Simulation summary

NiAs-type nickel sulphide, (11-20)-oriented surface, 6.8 Å film by DFT-r2SCAN -> work function 5.09 eV
TiGeSi [Fdd2], (010)-oriented surface, 6.5 Å film by vdW-DF-cx -> work function 4.10 eV
SnGeTe<sub>2</sub>Se<sub>2</sub>, sheet by DFT-PBEsol -> work function 5.17 eV
FeS [P4/nmm], sheet, 3 layers by DFT (LDA) (remark: doubtful) -> work function 4.79 eV
Ta<sub>2</sub>WMoSi<sub>8</sub> [Cmm2], (010)-oriented surface, 8.0 Å film by DFT-PBE -> work function 4.29 eV
Hf<sub>6</sub>Al<sub>2</sub>CN [C2/m], (110)-oriented surface, 12.7 Å film by DFT-PBEsol -> work function 3.41 eV
AuPb<sub>2</sub>Sn<sub>2</sub> [Aea2], (100)-oriented surface, 13.9 Å film by DFT-PBE -> work function 3.89 eV
L21 MnNi<sub>2</sub>Ge, (110)-oriented surface, 8.1 Å film by DFT-PBEsol -> work function 4.65 eV